Calculated properties

## ordered Si₀.₈₇₅Ge₀.₁₂₅ (I-42m, No. 121)
r2SCAN0 results
calculated E_gap: 1.8 eV

## SrLu2Se4 (Fd-3m)
MACE-MPA-0 (machine-learned potential) results
mean atomic volume: 31 A^3/atom

## Cs₂TeF₄Cl₂ (I4/mmm, No. 139)
r2SCAN meta-GGA results
formation energy per atom: -2.2 eV per atom

## Al₄Cu (R-3m, No. 166)
r2SCAN meta-GGA results
wavenumber of the lowest-lying optical phonon at the Brillouin zone centre (negative if imaginary): 95.16 1/cm